Q: What does r2SCAN shifted to the HSE06 gap give for calcium fluoride (Ca<sub>3</sub>F<sub>7</sub>) (space group C2/m, No. 12)?
A: The calculated onset–gap separation (E<sub>onset</sub> − E<sub>gap</sub>) is 0.06 eV, the E<sub>onset</sub> (direct absorption, α = 10/μm) is 3.23 eV, the optical absorption coefficient for vertical transitions at a wavelength of 589 nm is 0.00 per μm and the ideal solar cell efficiency for a 0.5 μm thick absorber with direct absorption only is 2.7 %.

Q: What does r2SCAN+rVV10 shifted to the HSE06 gap give for GdPoI (space group Pmmn)?
A: The calculated onset–gap separation (E<sub>onset</sub> − E<sub>gap</sub>) is 0.44 eV, the E<sub>onset</sub> (direct absorption, α = 10/μm) is 2.46 eV, the optical absorption coefficient for vertical transitions at a wavelength of 589 nm is 1.3 per μm and the ideal solar cell efficiency for a 0.5 μm thick absorber with direct absorption only is 16.7 %.

Q: What does r2SCAN shifted to the HSE06 gap give for yttrium iridium oxide (Y<sub>2</sub>IrO<sub>6</sub>) (space group P2<sub>1</sub>/c, No. 14)?
A: The calculated onset–gap separation (E<sub>onset</sub> − E<sub>gap</sub>) is 0.13 eV, the E<sub>onset</sub> (direct absorption, α = 10/μm) is 2.16 eV, the optical absorption coefficient for vertical transitions at a wavelength of 589 nm is 4.9 per μm and the ideal solar cell efficiency for a 0.5 μm thick absorber with direct absorption only is 22.5 %.

Task: estimate the r2SCAN+rVV10 shifted to the HSE06 gap result for NaSb (space group P21/c).
Answer: calculated onset–gap separation (E<sub>onset</sub> − E<sub>gap</sub>) 0.24 eV, E<sub>onset</sub> (direct absorption, α = 10/μm) 1.46 eV, optical absorption coefficient for vertical transitions at a wavelength of 589 nm 24 per μm and ideal solar cell efficiency for a 0.5 μm thick absorber with direct absorption only 23.9 %

Q: What does r2SCAN+U shifted to the HSE06 gap give for orthorhombic perovskite CaCrO<sub>3</sub>?
A: The calculated onset–gap separation (E<sub>onset</sub> − E<sub>gap</sub>) is 0.27 eV, the E<sub>onset</sub> (direct absorption, α = 10/μm) is 2.37 eV, the optical absorption coefficient for vertical transitions at a wavelength of 589 nm is 0.00 per μm and the ideal solar cell efficiency for a 0.5 μm thick absorber with direct absorption only is 13.6 %.

Task: estimate the r2SCAN+U shifted to the HSE06 gap result for rubidium indium molybdenum fluoride (RbIn<sub>2</sub>MoF<sub>8</sub>) (space group C2/m, No. 12).
Answer: calculated onset–gap separation (E<sub>onset</sub> − E<sub>gap</sub>) 0.17 eV, E<sub>onset</sub> (direct absorption, α = 10/μm) 2.81 eV, optical absorption coefficient for vertical transitions at a wavelength of 589 nm 0.00 per μm and ideal solar cell efficiency for a 0.5 μm thick absorber with direct absorption only 10.8 %

Q: What does r2SCAN+rVV10 shifted to the HSE06 gap give for Fe2VSe3 (space group P21/m)?
A: The calculated onset–gap separation (E<sub>onset</sub> − E<sub>gap</sub>) is 0.31 eV, the E<sub>onset</sub> (direct absorption, α = 10/μm) is 0.92 eV, the optical absorption coefficient for vertical transitions at a wavelength of 589 nm is 35 per μm and the ideal solar cell efficiency for a 0.5 μm thick absorber with direct absorption only is 14.1 %.

Task: estimate the r2SCAN shifted to the HSE06 gap result for BaLa2ZnS5 (space group I4/mcm).
Answer: calculated onset–gap separation (E<sub>onset</sub> − E<sub>gap</sub>) 0.82 eV, E<sub>onset</sub> (direct absorption, α = 10/μm) 3.58 eV, optical absorption coefficient for vertical transitions at a wavelength of 589 nm 0.00 per μm and ideal solar cell efficiency for a 0.5 μm thick absorber with direct absorption only 4.6 %